{"formula": "amorphous InGaZnO4 (a-InGaZnO4)", "case": "O atom (neighbours Ga at 1.79 Å (which has 4 O), Ga at 1.80 Å (4 O); 2.88 Å from the defect) at an O vacancy holding one H (charge -1; as H on metal; the missing O was bonded to 1 In, 1 Ga and 1 Zn; nearest metals Zn at 2.0 Å, In at 2.1 Å, Ga at 2.2 Å, Ga at 2.6 Å and Ga at 2.9 Å)", "xc": "HSE06 on r²SCAN geometries", "remark": "such values missed their lab check; a learned potential made the glass; it may ionize in a larger cell; metals trap two of the electrons, and in HSE06 such forms are almost never as stable as charge +1", "¹⁷O quadrupole coupling constant (C_Q) [MHz]": -5.72, "quadrupole asymmetry parameter η": 0.86}